First-principles data

* amorphous Al2O3 between (110)-oriented molybdenum electrodes, interface 1: LAK (remark: one small model of the interface; the same calculation in HSE06 failed its lab check) electron barrier from the Fermi level to the oxide's CBM 1.63 eV
* stack of monoclinic HfO2(010) between Mo(110) electrodes, interface 1: DFT-r2SCAN (remark: one small model of the interface; the same calculation in HSE06 failed its lab check) electron barrier from the Fermi level to the oxide's CBM 1.12 eV
* a stack of amorphous Al2O3 between Pt(111) electrodes, interface 1: DFT-HSE06 (remark: one small model of the interface; run without spin; this method failed its lab check) electron barrier from the Fermi level to the oxide's CBM 3.08 eV
* a stack of amorphous Al2O3 between W(110) electrodes with 6.2 more O per nm², interface 1: DFT-HSE06 (remark: one small model of the interface; this method failed its lab check) electron barrier from the Fermi level to the oxide's CBM 1.41 eV
* stack of amorphous Ta2O5 between TiN(001) electrodes with 5.2 extra O atoms/nm², interface 1: LAK (remark: one small model of the interface; the same calculation in HSE06 failed its lab check) electron barrier from the Fermi level to the oxide's CBM 1.17 eV
* a stack of amorphous HfO2 between W(110) electrodes with 6.2 more O per nm², interface 2: DFT-HSE06 (remark: one small model of the interface; this method failed its lab check) electron barrier from the Fermi level to the oxide's CBM 1.34 eV
* a stack of monoclinic ZrO2(010) between TiN(001) electrodes, interface 2: LAK (remark: one small model of the interface; the same calculation in HSE06 failed its lab check) electron barrier from the Fermi level to the oxide's CBM 0.38 eV
* stack of monoclinic HfO2(001) between TaN(001) electrodes, interface 1: DFT-PBEsol (remark: one small model of the interface; the same calculation in HSE06 failed its lab check) electron barrier from the Fermi level to the oxide's CBM 0.47 eV
* a stack of amorphous SiO2 between Pt(111) electrodes, interface 1: LAK (remark: one small model of the interface; run without spin; the same calculation in HSE06 failed its lab check) electron barrier from the Fermi level to the oxide's CBM 3.20 eV
* stack of orthorhombic Hf0.5Zr0.5O2 between W(001) electrodes with 6.0 more O per nm², interface 1: DFT-r2SCAN (remark: one small model of the interface; the same calculation in HSE06 failed its lab check) electron barrier from the Fermi level to the oxide's CBM 1.24 eV
* stack of monoclinic HfO2(001) between TaC(001) electrodes, interface 1: DFT-HSE06 (remark: one small model of the interface; this method failed its lab check) electron barrier from the Fermi level to the oxide's CBM 0.86 eV
* a stack of amorphous ZrO2 between Pt(111) electrodes, interface 2: LAK (remark: one small model of the interface; run without spin; the same calculation in HSE06 failed its lab check) electron barrier from the Fermi level to the oxide's CBM 2.59 eV
* stack of monoclinic HfO2(010) between TiN(001) electrodes with 7.5 more O per nm², interface 1: LAK (remark: one small model of the interface; the same calculation in HSE06 failed its lab check) electron barrier from the Fermi level to the oxide's CBM 2.04 eV
* stack of orthorhombic Hf0.5Zr0.5O2 between TiN(111) electrodes with 5.6 more O per nm², interface 1: DFT-r2SCAN (remark: one small model of the interface; the same calculation in HSE06 failed its lab check) electron barrier from the Fermi level to the oxide's CBM 0.15 eV
* a-HfO2 dielectric layer contacted on both sides by Ti3AlC(001), interface 1: DFT-r2SCAN (remark: one small model of the interface; the same calculation in HSE06 failed its lab check) electron barrier from the Fermi level to the oxide's CBM 0.91 eV
* a stack of amorphous Al2O3 between TiN(001) electrodes with 5.2 more O per nm², interface 2: DFT-PBEsol (remark: one small model of the interface; the same calculation in HSE06 failed its lab check) electron barrier from the Fermi level to the oxide's CBM 1.51 eV
* stack of amorphous SiO2 between TiN(001) electrodes with 1.7 extra O atoms/nm², interface 2: DFT-HSE06 (remark: one small model of the interface; this method failed its lab check) electron barrier from the Fermi level to the oxide's CBM 2.77 eV